DFT results

When the aqueous cleavage of the Si-O bond of Si(OH)3-OGe(OH)3 (a cluster model of SiGe's oxide) by OH⁻ with N(CH3)4⁺ (associative reaction path, 1 M etchant as a preformed complex, 3 added explicit waters) is calculated with ωB97M-V/SMD//B3LYP-D4 (remark: this method missed its lab check), the Gibbs energy change ΔG for forming the prereaction complex from the separated reactants at 25 °C is -27.8 kJ/mol, the G_rel of the Si–O bond-forming, H-transfer transition state TS1 (25 °C, zero at separated reactants) is 16.1 kJ/mol, the ΔG of the adduct intermediate with respect to the separate reactants at 25 °C is -11.1 kJ/mol, the Gibbs free energy of TS2 (Si–O bond cleavage) relative to the separated reactants at 25 °C is 7.7 kJ/mol and the Gibbs energy ΔG of the post-reactive complex relative to the reactants at infinite separation (25 °C) is -16.4 kJ/mol.
We ran PBE0-D3(BJ)/SMD//B3LYP-D4 on the aqueous cleavage of the Si-C bond of SiF3-CH=CH2 (a cluster model of a low-k film, as made or after a plasma) by HF2⁻ (3 further explicit waters, etchant at 1 mol/L, associative path) (remark: this method missed its lab check) and found that its Gibbs energy change ΔG for forming the prereaction complex from the separated reactants at 25 °C is 29.1 kJ/mol, its Gibbs free energy of the first intermediate (adduct) relative to the separated reactants at 25 °C is -3.2 kJ/mol, its relative Gibbs energy of TS2 (Si-F formation and H transfer, 25 °C, separated reactants = 0) is 31.8 kJ/mol, its Gibbs free energy of the second intermediate (adduct) relative to the separated reactants at 25 °C is 22.7 kJ/mol, its ΔG_TS3 (relative to separated reactants, Si-C breaking, H transfer, T = 25 °C) is 81.2 kJ/mol and its Gibbs energy ΔG of the post-reactive complex relative to the reactants at infinite separation (25 °C) is -113.0 kJ/mol.